Computed values

Au6ZnGa2 [C2/m, #12] / r2SCAN meta-GGA / ε′(633 nm): -22 / imaginary part of the dielectric function at 633 nm: 16
Y3FeSe [P21/m] / r2SCAN meta-GGA / product of resistivity and electron mean free path along the least favourable axis: 141 ×10⁻¹⁶ Ω m²